First-principles data

With hybrid DFT (HSE06), we obtain for ZrSi2-type HfGe₂ ((001)-plane biaxial strain: -1.5%) a calculated band gap of 0.0 eV. Experiment gives unstrained HfGe2 (Cmcm) a band gap of 0 eV (a metal, no gap).

With mBEEF, we obtain for InSnSb (P63mc) (+1.2% uniaxial strain along [0001]) a calculated band gap of 0.0 eV.

With hybrid DFT (HSE06), we obtain for MgAl5 (P-62m) a calculated band gap of 0.0 eV.

With HISS, we obtain for Cu₂SiO₃ (Cmc2₁) a calculated band gap of 3.7 eV.

With DFT (LDA), we obtain for AgAlCOCl₄ (P1̄) a calculated band gap of 3.8 eV.

With DFT (LDA), we obtain for Ba5AsP7 (Cm) (on the lattice of Ca5AsP7) (remark: doubtful: the gap is so narrow that the bands may be crossed or inverted) a calculated band gap of 0.1 eV.

Calculations on Cs₂PbCl₂At₂ (I4/mmm) (-1% uniaxial strain parallel to [110]) with MS2 yield a calculated band gap of 2.4 eV.

With GW (G0W0 from r2SCAN), we obtain for CaB2GeO6 (R-3) a calculated band gap of 7.7 eV.

With DFT-PBEsol, we obtain for rock-salt HfN (Fm3̄m) ([001], [110] shear strain component = +5.4%) a calculated band gap of 0.0 eV. When unstrained HfN (Fm-3m) is measured, the band gap is 0 eV (a metal, no gap).

With r2SCAN+rVV10, we obtain for YSi₂NbO₈ (I4̄) a calculated band gap of 3.1 eV.

With BEEF-vdW, we obtain for SrLaAgIn (F-43m) a calculated band gap of 0.0 eV.

With SCAN, we obtain for ScNb2Mn3 (P4/mmm) (at 4 GPa) a calculated band gap of 0.0 eV.

With MS-PBEl, we obtain for CuTaAl₆ (P4/mmm) (with the lattice vectors of TiTaAl₆) a calculated band gap of 0.0 eV.

Calculations on hexagonal Mg₃BN₃ (-1.5% uniaxial strain parallel to [11̄00]) with DFT (LDA) yield a calculated band gap of 1.3 eV.

With r2SCAN50, we obtain for Ag2ZnPbS4 (I-4) (-1% biaxial strain in the (001) plane) a calculated band gap of 3.1 eV.

With DFT (r2SCAN), we obtain for Ta₂CoP (Amm2) a calculated band gap of 0.0 eV.

With DFT (r2SCAN), we obtain for VH (Cccm) (with the lattice vectors of TaH) a calculated band gap of 0.0 eV.

With DFT (r2SCAN), we obtain for MoWRh₄Cu₂ (Cmmm) a calculated band gap of 0.0 eV.

With hybrid DFT (HSE06), we obtain for PdPt₂As₂ (R3̄m) (with the lattice vectors of PdPt₂Sb₂) a calculated band gap of 0.0 eV.

Calculations on Al₂TeSe₄ (I4/m) ((001)-plane biaxial strain: -1%) with DD-r2SCANH yield a calculated band gap of 2.3 eV.

With hybrid DFT (HSE06), we obtain for MgHg₂ZnSe₄ (R3m) (with the lattice vectors of MgHg₂ZnS₄) a calculated band gap of 1.3 eV.

Calculations on CdZn₃S₃Se (R3m) with r2SCAN+D3(BJ)-ATM yield a calculated band gap of 1.8 eV.

With PBEsol0, we obtain for ZnS (P6₃mc) ((0001)-plane biaxial strain: +3%) a calculated band gap of 3.5 eV. Experiment gives unstrained ZnS (β, F-43m) a band gap of 3.6 eV (0 K).

With evGW0@r2SCAN, we obtain for GaAl₂Sb₃ (C222₁) a calculated band gap of 1.5 eV.